With r2SCAN, we obtain for O vacancy with added F near the amorphous HfO$_{2}$/amorphous In$_{3}$GaZn$_{2}$O$_{8}$ interface (0.5 Å into the a-In$_{3}$GaZn$_{2}$O$_{8}$ from interface 1) (remark: one site in one model; a lower structure may be missing; not checked against measurements) an E$_{bind}$ (> 0 if bound) relative to interstitial F 5.4 Å into amorphous In$_{3}$GaZn$_{2}$O$_{8}$, E$_{F}$ at VBM (a-In$_{3}$GaZn$_{2}$O$_{8}$) of 3.13 eV.